Simulation summary

r2SCAN+rVV10 gives lone platinum adatom on suspended monolayer graphene with a subnanometre one-ring pore (six C atoms removed) whose 6 edge atoms are each capped by one fluorine atom (remark: this method missed its lab check; a lower state that displaces an atom of the sheet isn't counted) a binding strength at the deepest site, measured from the isolated atom (positive if bound) of 2.25 eV, an energy relative to bulk Pt at its deepest site of 3.86 eV and an energy at the most stable site relative to an adatom on the pristine sheet of -0.51 eV.
RPBE on r2SCAN+rVV10 geometries gives single Na atom on free-standing monolayer 1H-WSe2 with a single W vacancy (remark: the same calculation in r2SCAN+rVV10 missed its lab check) a binding strength at the deepest site, measured from the isolated atom (positive if bound) of 1.94 eV, a transition-state energy for penetration relative to the free atom of -0.80 eV, an energy at the most stable site relative to an adatom on the pristine sheet of -1.76 eV and a ΔE_TS for passing through the sheet (ref. adatom on pristine sheet) of -0.63 eV.
rev-vdW-DF2 on r2SCAN+rVV10 geometries predicts that Na single atom on defective free-standing 1H-MoS2 monolayer with a seven-atom vacancy (1 Mo + its 6 S neighbours) (remark: the same calculation in r2SCAN+rVV10 missed its lab check; the empty opening is metastable) has a binding strength at the deepest site, measured from the isolated atom (positive if bound) of 2.94 eV, a transition-state energy for penetration relative to the free atom of -2.51 eV, an energy at the most stable site relative to an adatom on the pristine sheet of -1.75 eV and a ΔE_TS for passing through the sheet (ref. adatom on pristine sheet) of -1.32 eV.
rev-vdW-DF2 on r2SCAN+rVV10 geometries predicts that single Hf atom on freestanding 1T-PtS2 monolayer with one S vacancy in the top S layer (remark: the same calculation in r2SCAN+rVV10 missed its lab check; a lower state that displaces an atom of the sheet isn't counted; a site away from the opening is lower) has a binding strength at the deepest site, measured from the isolated atom (positive if bound) of 7.92 eV and an energy at the most stable site relative to an adatom on the pristine sheet of -2.40 eV.
DFT-r2SCAN predicts that the N-S pair (interstitial N and S off-centre on a vacant Al site) in Al (Fm-3m) (108-site supercell, 4.54 Å apart, sharing no host neighbours, N beside 4 Al, S beside 3 Al) (remark: not checked against measurements; may include binding to the vacancy beside S; may not be converged with the k-mesh) has a pair binding energy (positive when binding is favorable) of 0.066 eV.
HSE06+rVV10 on r2SCAN+rVV10 geometries predicts that single Ru atom on free-standing monolayer 1H-MoSe2 with a single Mo vacancy (remark: the same calculation in r2SCAN+rVV10 missed its lab check) has a binding strength at the deepest site, measured from the isolated atom (positive if bound) of 10.57 eV and an energy at the most stable site relative to an adatom on the pristine sheet of -8.39 eV.
rev-vdW-DF2 on r2SCAN+rVV10 geometries gives one Zr atom on free-standing pristine monolayer 1H-WS2 (remark: the same calculation in r2SCAN+rVV10 missed its lab check) a binding strength at the deepest site, measured from the isolated atom (positive if bound) of 2.50 eV and a transition-state energy for penetration relative to the free atom of 0.98 eV.
rev-vdW-DF2 on r2SCAN+rVV10 geometries gives one Br atom on free-standing monolayer h-BN with a four-atom hole (one N and its three neighbours) whose 6 rim atoms are replaced by O (remark: barely checked against measurements; a site away from the opening is lower) an energy released on binding the free atom at its most stable site of 0.34 eV, an energy relative to ½ Br2 (at its deepest site) of 0.89 eV and an energy relative to an adatom on the pristine sheet (at its deepest site) of 0.24 eV.
HSE06+rVV10 on r2SCAN+rVV10 geometries predicts that single Al atom on free-standing monolayer 1H-WS2 with a single W vacancy (remark: the same calculation in r2SCAN+rVV10 missed its lab check) has a binding strength at the deepest site, measured from the isolated atom (positive if bound) of 8.09 eV and an energy at the most stable site relative to an adatom on the pristine sheet of -6.94 eV.
RPBE on r2SCAN+rVV10 geometries predicts that isolated tungsten atom on a free-standing hexagonal BN monolayer with a single boron vacancy (remark: the same calculation in r2SCAN+rVV10 missed its lab check) has a binding strength at the deepest site, measured from the isolated atom (positive if bound) of 9.85 eV, a transition-state energy for penetration relative to the free atom of -8.31 eV, an energy at the most stable site relative to an adatom on the pristine sheet of -9.97 eV and a ΔE_TS for passing through the sheet (ref. adatom on pristine sheet) of -8.42 eV.
RPBE on r2SCAN+rVV10 geometries predicts that lone iron adatom on suspended monolayer graphene with a subnanometre one-ring pore (six C atoms removed) whose 6 edge atoms are each capped by one fluorine atom (remark: the same calculation in r2SCAN+rVV10 missed its lab check; a lower state that displaces an atom of the sheet isn't counted) has a binding strength at the deepest site, measured from the isolated atom (positive if bound) of 0.25 eV and an energy at the most stable site relative to an adatom on the pristine sheet of -0.27 eV.
HSE06+rVV10 on r2SCAN+rVV10 geometries predicts that one Ag atom on free-standing monolayer 1H-MoS2 with one S vacancy in the upper face (remark: the same calculation in r2SCAN+rVV10 missed its lab check) has a binding strength at the deepest site, measured from the isolated atom (positive if bound) of 2.70 eV, a transition-state energy for penetration relative to the free atom of 3.30 eV, an energy at the most stable site relative to an adatom on the pristine sheet of -1.98 eV and a ΔE_TS for passing through the sheet (ref. adatom on pristine sheet) of 4.02 eV.